{"formula": "intermediate in the aqueous oxidation of the Si-Si bond of Si(OSiH3)2(SiH3)-SiH3 (a cluster model of silicon under its native oxide) by H2O2", "case": "3 further explicit waters, etchant at 1 mol/L, multistep oxidation; at this point: adduct", "xc": "ωB97M-V/SMD//B3LYP-D4", "Wiberg bond index (WBI) for the Si-Si bond to the departing group": 0.90, "net atomic charge of the silicon centre from intrinsic atomic orbitals [e]": 1.06, "IAO-derived partial atomic charge on the Si being displaced [e]": 0.32}
{"formula": "electron-induced dipolar dissociation of gaseous InF(OH) into F⁻ and In(OH)⁺", "xc": "r²SCAN-D4//ωB97X-D3(BJ)", "remark": "not checked against measurements", "Eth (thermochemical, 0 K) [eV]": 8.72}
{"formula": "the reaction Sc(CH3CH(CH2)CH3)I2* + H* → ScI2* + CH3CH(CH3)CH3* on Al/Sc-terminated Al3Sc(111)", "xc": "r²SCAN+rVV10//rev-vdW-DF2", "remark": "this method puts whole depositions too far uphill", "ΔEr (each adsorbed species calculated separately) [eV]": 0.15}
{"formula": "gas-phase dissociative ionization e⁻ + C2H3F → CHF=CH⁺ (rearranged) + H + 2 e⁻", "case": "parent molecule: fluoroethylene", "xc": "CCSD(T)//ωB97X-D3(BJ)", "Eth (thermochemical, 0 K) [eV]": 13.61}
{"formula": "InGaZnO4", "sg": "P2/m", "case": "Hg on Ga's site, Ga and Zn ordered in rows, charge 0, spin 1/2, about Cs symmetry, nucleus: O with 1 Ga at 1.85 Å, 2 Zn at 1.95 to 2.18 Å and 1 Hg at 2.21 Å, 2.88 Å from the atom with the most spin, mean of 2 alike", "xc": "DD-PBE0 on HSE06 geometries", "a_iso(¹⁷O) [MHz]": -17.2, "oxygen-17 anisotropic hyperfine constant b, defined by A∥ = a + 2b [MHz]": -17.5, "¹⁷O CQ [MHz]": 4.15, "net spin within the atom's Voronoi cell [electrons]": 0.099}
{"formula": "hydroxylated Y₂O₃ (bixbyite) (111), 3.1 bridging OH/nm^2", "case": "reaction O-H* + SiMe3(NMe2) → O-SiMe3* + HNMe2 (first ligand exchange), A = 1.94 nm² per surface cell", "xc": "r²SCAN+rVV10", "remark": "not checked against measurements", "adsorption energy of the reactant before it reacts (negative values mean binding) [eV]": -0.84, "overall reaction energy, from separated reactants to separated products [eV]": -1.12, "reaction energy from separated reactants to adsorbed products, before desorption [eV]": -2.10, "E_des (product) [eV]": 0.98}
{"formula": "Cd1 Co1 La4", "sg": "#216", "case": "r2SCAN-relaxed structure", "xc": "r²SCAN with spin–orbit coupling + Boltzmann transport with a constant mean free path", "remark": "the same calculation in r2SCAN missed its lab check", "apparent Hall density at T = 295 K based on the magnitude of the average RH [×10²² cm⁻³]": 0.606, "Hall-effect mobility at 295 K per nm of carrier mean free path [cm²/(V s)]": 2.21}
{"formula": "bare Mo(110)", "case": "reaction MoCl5 → MoCl4* + Cl* at a full inhibitor layer of butylphosphonic acid (bound by BuPO3H2 → PC4H10O3* + ½ H2; 5.9 per nm²), less one molecule per cell,, 1.54 nm² cell, gas at 10 Pa", "xc": "transition-state theory on r²SCAN+rVV10", "remark": "not checked against measurements; a product has no bond to the surface, and might desorb; an unconfirmed saddle; each molecule is taken to wait as the bound ion; the adsorbed precursor is ionized, so this holds only at about one per cell; the inhibitors move aside, over an unknown barrier; the product can fall back, so it assumes a further step that takes 1 s; the reference layer relaxed to a lower form; with estimated vibrations", "log10(net TOF / s⁻¹) at 250 °C, without competing reactions": -2.6, "log10(net TOF / s⁻¹) at 400 °C, without competing reactions": -2.3, "log10(net TOF / s⁻¹) at 550 °C, without competing reactions": -2.2}
{"formula": "Br atom transfer from adsorbed WBr₄ to the Si-terminated (112) surface of tetragonal WSi₂, leaving WBr₃*", "xc": "harmonic transition-state theory on RPBE//rev-vdW-DF2", "remark": "the saddle has no imaginary mode on a rigid slab; the saddle is mainly another motion than the bond's breaking; further bonds break past the saddle", "300 °C reverse rate constant per site at unit coverages, log10(k/s⁻¹)": -8.7}
{"formula": "AlMe3 adsorbed on fluorinated wurtzite ZnO(0001), with 5.6 bridging F per nm²", "case": "non-dissociative adsorption, θ = 0.92 nm⁻²", "xc": "r²SCAN+rVV10", "remark": "the slab has an unscreened polarization field; at best metastable, as a reacted form is lower in r2SCAN+rVV10; a bond of the surface opens", "sum of the net atomic Bader charges over the adsorbate [e]": 0.28, "VL shift upon adsorption [eV]": -0.23}
{"formula": "B-ditantalum pentoxide", "case": "Sb substituting for Ta (Sb_Ta), Δμi = 0 for all elements, relative to the elemental phases", "xc": "HSE06", "remark": "a hybrid suits this metal reservoir poorly; not checked against measurements", "defect formation energy E^f for a mid-gap Fermi level [eV]": 5.75, "thermodynamically stable charge state at EF = E_VBM + Eg/2 [e]": 0.00, "defect formation energy ΔHD,q (q = +2, EF = EV) [eV]": 4.83, "defect formation energy ΔHD,q (q = +1, EF = EV) [eV]": 5.12, "defect formation energy ΔHD,q (q = 0, EF = EV) [eV]": 5.75, "defect formation energy ΔHD,q (q = -2, EF = EV) [eV]": 13.40}
{"formula": "hydrogen segregated at the Mo(110)∥N-terminated wz-AlN(0001̄) coincidence interface", "case": "area per solute 0.84 nm², supercell with 6:5 surface cells, rotation angle 19.5°, in-plane strains in AlN of 1.4% and -0.6%", "xc": "PBEsol", "remark": "the same calculation in r2SCAN missed its lab check; an idealized interface, with no sites tried inside the AlN; includes a transfer of charge that parted faces wouldn't have", "Rice-Wang change in cleavage work per impurity atom (negative when embrittling), impurity left on the AlN side of the cleaved interface [eV]": -2.64}
{"formula": "the gas-phase dissociative ionization e⁻ + ZnMe(hmds) → Zn(hmds)⁺ + CH3 + 2 e⁻", "case": "hmds: bis(trimethylsilyl)amido", "xc": "r²SCAN-D4//ωB97X-D3(BJ)", "remark": "not checked against measurements", "Eth (thermochemical, 0 K) [eV]": 10.36}
{"formula": "Al₃Ta (tantalum trialuminide)", "sg": "#139", "case": "(110) surface, outer planes as cut: AlTa/Al2/AlTa/Al2 at depths of 0.0/1.4/2.7/4.1 Å, axes: 3.8 × 3.8 × 8.6 Å", "xc": "RPBE//rev-vdW-DF2", "remark": "not checked against measurements", "workfunction [eV]": 4.1, "measured": "Al3Ta (phase not stated): work function 3 eV (1500 K, approximate)"}
{"formula": "gas-phase reaction e + AlOF₂ → AlOF + F⁺ + 2e", "xc": "CCSD(T)//ωB97X-D3(BJ)", "remark": "not checked against measurements", "Eth (thermochemical, 0 K) [eV]": 22.26}
{"formula": "the gas-phase reaction SiCl3(NEtMe) → SiCl3(NHMe) + C2H4", "xc": "CCSD(T)//PBE0-D3(BJ)", "remark": "not checked against measurements", "ΔrH(298 K) [kJ/mol]": 74.3}
{"formula": "SiI₂N(C(CH₃)(NCH(CH₃)₂))(CH(CH₃)₂)* → SiIN(C(CH₃)(NCH(CH₃)₂))(CH(CH₃)₂)* + I* on Si-terminated NiSi₂(111)", "xc": "harmonic transition-state theory on optB88-vdW//rev-vdW-DF2", "remark": "the same calculation in rev-vdW-DF2 missed its lab check on barriers", "log10 of the forward rate coefficient in s⁻¹ at 200 °C": 9.2, "log10 of the forward rate coefficient in s⁻¹ at 300 °C": 9.8, "log10 of the forward rate coefficient in s⁻¹ at 400 °C": 10.2, "300 °C reverse rate constant per site at unit coverages, log10(k/s⁻¹)": 5.5}
{"formula": "pristine (100) surface of TiN", "case": "reaction MoCp2H2 → MoH2(C5H5)* + C5H5* (MoCp2H2 = bis(cyclopentadienyl)dihydridomolybdenum) at a full inhibitor layer of bis(dimethylamino)dimethylsilane (bound by SiMe2(NMe2)2 → SiC4H12N* + C2H6N*; 1.1 per nm²), 1.78 nm² slab cell, gas phase at 10 Pa", "xc": "transition-state theory on rev-vdW-DF2//r²SCAN+rVV10", "remark": "not checked against measurements; its electronic state is in doubt; with estimated vibrations", "log10(net TOF / s⁻¹) at 150 °C, without competing reactions": -24.3, "log10(net TOF / s⁻¹) at 250 °C, without competing reactions": -19.9, "log10(net TOF / s⁻¹) at 350 °C, without competing reactions": -16.8}
{"formula": "wurtzite gallium mononitride", "case": "Al interstitial (Alᵢ), defects of charge +3 at 1×10²⁰ cm⁻³, no scattering by free electrons or holes, mean over crystal directions", "xc": "HSE06 (partly with r²SCAN force constants) + T-matrix and Boltzmann transport", "remark": "the same calculation in r2SCAN missed its lab check on dopants that give free carriers; the defect's scattering is probably a little low", "phononic thermal conductivity kph at 200 K [W/(m K)]": 113, "phononic thermal conductivity kph at 400 K [W/(m K)]": 62.2, "phononic thermal conductivity kph at 600 K [W/(m K)]": 46.2}
{"formula": "W (wolfram)", "sg": "#229", "case": "randomly distributed P_W substitutional defects, defect-to-lattice-site ratio 12.0:100", "xc": "PBEsol", "typical P–P NN distance [Å]": 3.11, "typical separation of P from its nearest W neighbour [Å]": 2.52, "typical W–W NN distance [Å]": 2.68}
{"formula": "amorphous Al₂O₃ surface with an OH density of 7.2 nm⁻²", "case": "reaction O-H* + Mo(PhEt)2 → O-Mo(PhEt)(PhEt·H)* (Mo(PhEt)2 = bis(ethylbenzene)molybdenum) at a full inhibitor layer of acetylacetone (enol) (bound by Hacac + OH* → C5H7O2* + H2O; 3.6 per nm²), A = 1.11 nm² per cell", "xc": "rev-vdW-DF2//r²SCAN+rVV10", "remark": "not checked against measurements; a higher saddle may lie on the way; crowded by its periodic images; one patch of a glass that a learned potential made; the slab has a lower form", "activation barrier from the adsorbed state [eV]": 4.87}
{"formula": "monoclinic ZrO2", "sg": "P21/c", "case": "Ag on Zr's site", "xc": "r²SCAN with HSE06 band edges", "remark": "such peaks were too low in GaN", "emission peak energy for radiative electron capture in charge state -1 [eV]": 1.91}
{"formula": "gas-phase dissociative electron attachment e⁻ + nPrSH → C2H5 + CH2SH⁻", "case": "parent molecule: 1-propanethiol", "xc": "B2GP-PLYP-D3(BJ)//ωB97X-D3(BJ)", "remark": "not checked against measurements", "Eth (thermochemical, 0 K) [eV]": 2.93}
{"formula": "N_2O≡Si dangling bond near the Si(001)/Si₄O₅N₂ interface", "case": "1.9 Å into the amorphous Si4O5N2 from interface 1, total charge 0, reaction: Si• + HCl → Si-Cl + H", "xc": "HSE06", "remark": "one path at one site in one model; an end point may not be fully relaxed; not checked against measurements", "Ea (forward) [eV]": 0.90, "activation energy for the reverse reaction, Ea,r [eV]": 0.54, "reaction energy ΔEr (EFS − EIS) [eV]": 0.37}
{"formula": "compacted amorphous SiO₂", "case": "reaction Si-O + HF → Si-F + H-O of one molecule with one Si-O bond, at one typical 1.63 Å bond of the attacked SiO4 unit, leaving O shared by 2 Si with a bond angle of 131°, molecule adjacent prior to reaction", "xc": "r²SCAN+rVV10", "remark": "the glass is a bond-switching model", "distance between the attacked Si and the leaving O [Å]": 1.63, "Si–F distance (attacked atom to the molecule's F) [Å]": 5.15, "F(molecule)–H(transferred) distance [Å]": 0.95, "d(O_leaving–H_transferred) [Å]": 6.09}
{"formula": "bulk LaF3", "sg": "P-3c1", "case": "etch reaction LaF3(s) + PMe3(g) → LaF3(PMe3)(g)", "xc": "RPBE//r²SCAN+rVV10", "remark": "only r2SCAN+rVV10 has a lab check's verdict", "energy of the overall reaction per atom removed [eV]": 1.76}
{"formula": "defect-free Al–O bond near the amorphous Al₂O₃/bixbyite In₂O₃(001) heterointerface", "case": "0.4 Å into the amorphous Al2O3 from interface 1, total charge 0, reaction: Al-O + H2 → Al-H + H-O", "xc": "RPBE", "remark": "one path at one site in one model; the bonds that change differ from those named; not checked against measurements", "Ea (forward) [eV]": 1.09, "activation energy for the reverse reaction, Ea,r [eV]": 0.15, "reaction energy ΔEr (EFS − EIS) [eV]": 0.94}
{"formula": "cuprite (red copper oxide)", "case": "Ru interstitial (Ruᵢ)", "xc": "DD-RSH-CAM", "remark": "this charge state isn't settled", "dNN(Ru–O) at q = +3 [Å]": 1.97}
{"formula": "C substituting for Si at the coincidence interface of Si-terminated CoSi2(111) with N-terminated WC-type TaN(0001)", "case": "one solute atom per 0.86 nm², matched at 7:12 surface cells, rotated by 10.9°, TaN strained by -2.2% and -2.2%", "xc": "RPBE", "remark": "not checked against measurements; an idealized interface, with no sites tried inside the TaN; a lower structure may exist; the clean interface may be only metastable", "solute segregation energy to the energetically preferred site from a substitutional site in bulk CoSi₂ (negative if bound) [eV]": -1.00}
{"formula": "single F-for-O substitution in an amorphous oxide with cation composition In:Ga:Zn = 1:3:6", "case": "O site, d(O–Zn) = 1.92, 1.97 Å, d(O–Ga) = 2.03 Å and d(O–In) = 2.23 Å in the defect-free cell", "xc": "HSE06", "remark": "a learned potential made the glass; not checked against measurements; one site in one model; a lower form of another sort isn't counted", "O-vacancy filling reaction energy vs. ½F₂ (q_empty = 0, q_filled = +1, EF at CBM, favorable below zero) [eV]": -4.02}
{"formula": "the reactant complex of the gas-phase reaction Ru(C2H5)Cp(CO) + Si(OH)2(OSiH3)2 → RuH(OSi(OH)(OSiH3)2)(C2H5)Cp(CO)", "case": "singlet; second reactant: a molecular model of a geminal silanol; surface modeled: silica", "xc": "ωB97X-D3(BJ)", "relative entropy at 298 K and 1 bar (vs. separated reactants) [J/(mol K)]": -201.4, "q_Hirshfeld (first reactant fragment) [e]": 0.14}
{"formula": "CH₂CHOH on Cu(111)", "xc": "r²SCAN+rVV10//rev-vdW-DF2", "remark": "the same calculation in rev-vdW-DF2 missed its lab check", "adsorption energy (negative values indicate binding) [eV]": -0.70, "energy of formation from CH₄(g), H₂O(g) and H₂(g) [eV]": 2.58}